DFT results

[r2SCAN+rVV10] cubic CdCa3S4 (space group Pm-3m), neutral S vacancy, S-rich growth conditions: formation enthalpy = 3.29 eV